clean (100)-oriented TiN surface, N atom (in C10H24N3W; bonded to C and W, and to Ti of the surface) of the adsorbed product of the step W(NtBu)2(NMe2)2 → W(NtBu)2(NMe2)* + NMe2*, coverage 0.86 per nm² | PBEsol ΔSCF on r2SCAN+rVV10 geometries (remark: not checked against measurements; the product may have lower forms) | core-level N 1s binding-energy shift (relative to N bonded to C and W in gaseous W(NtBu)2(NMe2)2, after adding the adsorbate-free surface's work function): -1.70 eV
clean Ta(110) surface, N atom (bonded to 2 C and Hf, and to Ta of the surface; one of 2 alike) of intact adsorbed HfCp(NMe2)3, coverage 0.81 per nm² | RPBE ΔSCF on r2SCAN+rVV10 geometries (remark: not checked against measurements; partly dissociated, with a bond stretched by over 18%) | core-level N 1s binding-energy shift (relative to N bonded to 2 C and Hf in gaseous HfCp(NMe2)3, a mean over 3 such atoms, after adding the adsorbate-free surface's work function): 0.57 eV